At the PBE0-D3(BJ) level, the gas-phase reaction Fe(acac)3 → Fe(acac)2 + acac (acac: acetylacetonato) (remark: a ground state's spin is unsure) shows a shortest Fe-O distance to the leaving ligand in the reactant of 2.011 Å, a longest Fe-O distance to the leaving ligand in the reactant of 2.019 Å, a total Wiberg-Mayer bond order to the leaving ligand of 0.61, a Bader charge on the leaving ligand in the reactant of -0.67 e and an electronic dissociation energy to unrelaxed fragments of 347 kJ/mol.